DFT results

With r2SCAN on HSE06 geometries, we obtain for N(i) in α-quartz silica (charge -2, spin 1/2, about C1 symmetry, nucleus: O with 2 Si at 1.71 to 1.76 Å, part of the defect, 2.14 Å from the atom with the most spin) (remark: this charge is never the stable one) an electric quadrupole interaction constant eQV_zz/h of O-17 of 4.26 MHz and a Voronoi spin population of the atom of 0.263 electrons.